(101) surface of low cristobalite (SiO2) carrying 2.4 Me3SiO and 2.4 OH groups per nm², band of the symmetric Si-C stretch of CH3 bonded to Si (one mode per cell) at the reacting site after the step O-H* + SiMe3(NMe2) → O-SiMe3* + HNMe2, A_cell = 1.6 nm² by DFT (PBEsol) (remark: such values missed their lab check in r2SCAN+rVV10; one of several forms of this termination; the product may have lower forms; less sure, as it couples to atoms that were held) => harm. freq. 592 cm-1
amorphous In-Ga-Zn oxide (In:Ga:Zn = 4:1:1), O atom (bonded to 3 In; 3.23 Å from the defect) at an O vacancy (charge 0; the missing O was bonded to 4 In; nearest metals In at 1.8 Å, In at 2.0 Å, In at 2.4 Å, In at 2.7 Å and In at 3.6 Å) by HSE06 on r2SCAN geometries (remark: such values missed their lab check; a learned potential made the glass; it may ionize in a larger cell) => ¹⁷O quadrupole coupling constant (C_Q) 4.57 MHz
(0001)-oriented α-Al2O3 with a hydroxylated surface (15.3 bridging OH sites/nm²), band of the torsion of CH3 bonded to Al (one mode per cell) at the reacting site after the step O-SiMe3* + Al2Me6 → O-Al2Me5* + SiMe4 (earlier: SiMe3(NMe2) binds at O-H and loses NMe2 as HNMe2), A_cell = 1.4 nm² by DFT (PBEsol) (remark: not checked against measurements; the product may have lower forms; less sure, as it couples to atoms that were held; rough, from few k-points) => integrated IR absorption intensity per cell, summed over both in-plane polarisations 3.7 km/mol
rearranged bare-surface C54-TiSi2(001) with 15.3 S atoms per nm² adsorbed, A = 1.57 nm² per surface cell by r2SCAN+rVV10 (remark: a rebuilt layer, which a real surface needn't reach; from a provisional projection) => initial-state average ICOHP of the back bonds to Si left unbroken, for surface Ti that gains 1 added S neighbors -1.53 eV, final-state average ICOHP of the unbroken back bonds to Si of surface Ti atoms having 1 added S neighbours -1.50 eV
monoclinic zirconia, pair made of a F atom occupying an O lattice site and interstitial F (F_O–F_i), charge +1, spin 1/2, on the O site with 3 Zr at a mean 2.09 Å, about C1 symmetry, nucleus: F with 3 Zr at 2.23 to 2.25 Å, 1 F at 2.24 Å and 3 O at 2.44 to 2.54 Å, part of the defect, 3.53 Å from the atom with the most spin by r2SCAN on HSE06 geometries (remark: in a test radical the isotropic part was over 25% off the all-electron value) => a_iso(¹⁹F) -1.99 MHz, anisotropic ¹⁹F hyperfine constant b (A∥ = a + 2b) 2.58 MHz
(100)-oriented Si0.5Ge0.5 in the 2×1 dimer reconstruction with one chemisorbed Cl at every dimer atom, O atom (in OH; bonded to H, and to 2 Si of the surface) of reacted H2O2 (split into 2 × OH (on Si)), θ = 0.82 nm⁻² by r2SCAN ΔSCF on r2SCAN+rVV10 geometries (remark: not checked against measurements; one random arrangement of the alloy; other products may be lower) => ΔBE(O 1s) vs. O bonded to H and O in H2O2(g) -2.39 eV, ΔEB^IS(O 1s) with respect to O bound to H and O in gaseous H2O2 0.99 eV, final-state effect on the O 1s CLS relative to gaseous H2O2 (O bonded to H and O) -3.38 eV
reaction Hf(NH2)(Cp)* + H* → Hf(NH2)* + CpH* on Hf/N-terminated HfN(100) by optB88-vdW//rev-vdW-DF2 (remark: this method puts whole depositions too far uphill) => reaction energy with each species adsorbed separately 1.83 eV
H-terminated Si(100)-(2×1) (initially one H per dimer atom) with 3.4 H atoms per nm² replaced by Br, recoil ejection of SiBr from the surface, 1.18 nm² cell, 0 K, initial velocity along the outward normal given to the whole SiBr unit, which is anchored by 3 Si-Si bonds and whose Si sits 2.07 Å below the top atom by r2SCAN molecular dynamics (remark: this method missed its lab check on differences between elements' cohesive energies; a weaker kick already tears the group apart; the threshold for a recoil of one of its atoms alone could be quite different) => min. recoil energy required for ejection 18.5 eV, recoil threshold energy normalised by the frozen-atom removal energy 2.89
slab of GaN(0001) passivated with OH on ¾ of its uppermost Ga atoms and H2O on the remaining ¼, etch step *Ga + *OH + HBr(g) → *Ga-Br + H2O(g) (HBr turning OH into H2O), A = 1.05 nm² per surface cell by ωB97M-V//r2SCAN+rVV10 (remark: not checked against measurements; the polar slab has an unscreened field; the surface is metastable, as it has a lower form) => minimum ΔE_rxn over the sites sampled (separated reactants → separated products) -0.71 eV
H abstraction from HCOOH* to give COOH* and H* on Ru(10-15) bearing 1.8 PhEt per nm², 1.69 nm² cell, PhEt: ethylbenzene by harmonic transition-state theory on RPBE//rev-vdW-DF2 (remark: an adsorbed state may be short-lived; the saddle is mainly another motion than the bond's breaking) => log10 kf(200 °C) in s⁻¹ 13.0, log10 kf(300 °C) in s⁻¹ 13.1, log10 kf(400 °C) in s⁻¹ 13.1
H interstitial in amorphous SnO2, 156-atom model no. 6, EF = E_CBM, chemical potential from ½H2 by r2SCAN meta-GGA (remark: a learned potential made the glass; not checked against measurements) => formation energy of the most favorable site in the +1 charge state -2.10 eV, formation energy at the most stable site in charge state -1 (hydride only at charge -1) 0.60 eV, defect formation energy at the lowest-energy site (q = -1, OH beside two trapped electrons) -0.70 eV
HCO on Rh(211) at an initial Cp coverage of 1.7 nm⁻², lateral cell area: 1.78 nm² by rev-vdW-DF2 (remark: the search may have missed a lower arrangement of the layer) => shortest adsorbate-to-substrate C–Rh bond distance 1.91 Å, shortest adsorbate-to-substrate O–Rh bond distance 2.13 Å, C-H bond length of the adsorbed species 1.11 Å, C-O bond length of the adsorbed species 1.26 Å
rhombohedral perovskite lanthanum aluminate, pair made of a Ca atom occupying a La lattice site and a Ca atom occupying a La lattice site (Ca_La–Ca_La), lowest formation energy configuration for each q by HSE06 hybrid DFT (remark: rough, as the host's stress is far from linear; not checked against measurements) => V_rel (q = -1, EF = VBM) -3.6 Å³, Ω_rel for q = -1 with EF at the conduction-band minimum -2.2 Å³
amorphous InGaZnO4 of low density (5.53 g/cm³), O atom (neighbours Ga at 1.90 Å (which has 5 O), In at 2.06 Å (5 O), In at 2.18 Å (6 O)), defect-free, quenched sample 6, 1 eV broadening, energy scale calibrated to ZnO's measured peak by r2SCAN with half a core hole (remark: not checked against measurements; a learned potential made the glass) => absolute height of the 1st of 2 peaks in the oxygen K-edge absorption spectrum 0.91 Mb, O K-edge XAS intensity at the top of peak 2 of 2 (as a cross section) 1.02 Mb
NbSi2 in P6222, interstitial Ga by r2SCAN meta-GGA (remark: not checked against measurements; it pushes an atom of Si off its site) => dissolution energy of Ga, referenced to bulk Ga 3.45 eV
the gas-phase oxidative addition Ru(PhEt) + HBr → RuH(PhEt)Br, PhEt: ethylbenzene by ωB97X-D3(BJ) (ωB97X-V for some structures) => ΔS of reaction at 1 bar and 298 K -159.3 J/(mol K), ΔZPVE from reactants to products 14.1 kJ mol⁻¹